First-principles data

Crystal; Symmetry; System; Theory; Remark; sum of Ag atomic spin populations [electrons]; sum of Hf atomic spin populations [electrons]; sum of O atomic spin populations [electrons]; sum of Zr atomic spin populations [electrons]
HZO; Pc, no. 7; silver atom occupying a hafnium lattice site, polar orthorhombic, Hf–Zr ordered on alternate (001) planes, defect charge +1, spin 1, roughly C1-symmetric; PBEsol on HSE06 geometries; a lower, rearranged state exists; 0.12; -0.01; 1.92; -0.03